Formula; System; Method; Remark; Reaction energy from separated reactants to separated products [eV]
a Si dangling bond (backed by two Si and one O) near the interface of HfO2 on Si(001); 0.6 Å into the Si from interface 2, the lower (001) face of Si against HfO2, total charge 0, reaction: Si• + H2 → Si-H + H; RPBE; "one path at one site in one model; the same calculation in HSE06 missed its lab check"; 1.19